| compound | symmetry | theory | remark | energy of mixing from Fe2Co and Fe2Ni in the I4/mmm structure [meV/atom] |
|---|---|---|---|---|
| Fe8CoNi3 | C2/m | r2SCAN | doubtful: the cell and its end members may not have kept one structure | 0.522 |